DFT results

Crystal	Space group	System	measured	Functional	Remark	Result
tetragonal Pd6AgBi	P4/mmm	-	-	PET-OMat-S (machine-learned potential)	-	bulk modulus 133 GPa
monoclinic MgAg2SiSSe3(010) surface	Cm	4.1 Å thick film	-	HSE06 hybrid DFT	-	computed band gap 3.02 eV
rhombohedral MgLaPd4In2	R-3m	Mg-site Li, site fraction 1/4	-	r2SCAN meta-GGA	-	lattice constant a 4.549 Å; lattice constant c 26.01 Å; mean distance from the doped site to its 8 nearest neighbours 2.731 Å; change in volume per atom -0.658 %
cubic V4CuTe8(001) surface	F-43m	5.4 Å thick film	-	DFT (PBEsol)	-	density of states within about 0.2 eV of the Fermi level 0.622 states/eV per atom; spin polarisation near the Fermi level -7.48 %; largest spin moment on one atom 0.950 μB
hexagonal Mn6Ge2P(10-10) surface	P-62m	21.9 Å thick film	-	DFT-LDA	doubtful: it includes the strain energy of another functional's geometry	surface energy 2.40 J/m²
cubic In3Sn(111) surface	Pm-3m	5.4 Å thick film	bulk In3Sn (I4/mmm): band gap = 0 eV (a metal, no gap)	HISS	-	computed band gap 0.00 eV
Hf3GaC	Cmcm	-	-	HSE12s	-	density of states within about 0.4 eV of the Fermi level 0.425 states/eV per atom
monoclinic Ba2HfZrSn4O14	C2	-	-	HSE06 hybrid DFT	-	density 5.774 g/cm³; mean distance to the nearest neighbour 2.005 Å; lattice constant a 11.91 Å; lattice constant b 9.139 Å; lattice constant c 7.599 Å; β of the conventional cell 120.2 °
Au2HgSiSTe2Se	Cm	-	-	DFT (PBEsol)	-	formation energy -0.09 eV per atom
monoclinic CuGaOS	P21/c	-	-	r2SCAN+rVV10	-	formation energy -1.10 eV per atom
tetragonal Ba2LiAg3In4	P-4m2	-	-	r2SCAN meta-GGA	-	volume 27.0 Å³ per atom
cubic VMnRuZn(110) surface	F-43m	8.3 Å thick film	-	r2SCAN+rVV10	doubtful	magnetic moment 0.63 μB per atom
PtIn5	I4/mcm	-	-	DFT (PBEsol)	-	volume 22.6 Å³ per atom
tetragonal Ba4PBiO	I4mm	-	-	r2SCAN meta-GGA	-	lattice constant a 5.179 Å; lattice constant c 18.37 Å
trigonal WCo4Al(10-10) surface	P-3m1	12.0 Å thick film	-	WC	-	magnetic moment 0.74 μB per atom
tetragonal scheelite bismuth vanadium tetraoxide(101) surface	-	14.0 Å thick film	-	r2SCAN+D3(BJ)-ATM	-	surface energy 0.57 J/m²